Simulation summary

formula  case  theory  remark  effective co-ordination number of antimony  max. Sb displacement from ideal site [Å]  average Mg bond length [Å]  shortest Mg bond length [Å]  effective co-ordination number of magnesium  max. Mg displacement from ideal site [Å]
(Mg, Sb) co-doped rutile TiO2 with 2 Mg and 4 Sb on Ti sites in 12 formula units  lowest arrangement found, stress-free, space group Pmmn  r2SCAN+rVV10  not checked against measurements  6  0.04  2.058  2.049  6  0.02